First-principles data

ferroelectric lithium metatantalate, Ti-on-Ta substitution (Ti_Ta), on 1 of 8 sublattice sites by DFT (PBE) (remark: doubtful) -> total spin magnetic moment of the cell 1 Bohr magnetons, maximum local spin moment 0.143 Bohr magnetons